Calculated properties

- Al3 Co3 Li3 Nb2 Ta1 (Imm2, #44), Imm2 configuration, 33% heteroatomic pairs: DFT (r2SCAN) energy relative to the Imm2 order with 100% unlike pairs 152.1 meV/atom